First-principles data

compound & symmetry & functional & result \\
\hline
GeNbAsO$_6$ & P312, trigonal & DFT (PBE) & effective mass of electrons 0.61 m₀ \\
ordered Ta$_{0.5}$Nb$_{0.5}$C & Pm, monoclinic & PET-OMAD-S (machine-learned potential) & average volume per atom 12.0 Å^3/atom \\